DFT results

Compound  Space group  Theory  Result
Na2TeO3  No. 147  HSE06 hybrid DFT  calculated direct band gap 4.68 eV
Mg2SnP2Te  No. 36  r²SCANh  ΔEf -0.6 eV per atom